DFT results

Formula; Space group; Theory; Elastic tensor component C44 [GPa]; νH; Longitudinal sound speed in the polycrystalline material [km/s]; Polycrystalline shear wave velocity [km/s]; θD from the mean sound velocity [K]
intermetallic MnNi₆In; P4/mmm; SevenNet-0 (machine-learned potential); 49.66; 0.361; 4.314; 2.012; 294.8